Within RPBE//rev-vdW-DF2, the surface reaction BH2OC(CH3)(CHC(CH3)(O))_ads → acac_ads + BH2_ads on Ru(0001) (acac: acetylacetonate) (remark: not checked against measurements) is found to have a reaction energy at infinite separation of the adsorbed species of 0.40 eV.
Within r2SCAN+rVV10//rev-vdW-DF2, the reaction step from Zn(C2H5)2F* and MoOF3* to MoO(C2H5)F3* and Zn(C2H5)F* on the Mo(110) facet (remark: this method puts whole depositions too far uphill; a bond is so stretched that an adsorbate may be little more than its pieces) is found to have a reaction energy at infinite separation of the adsorbed species of -0.05 eV.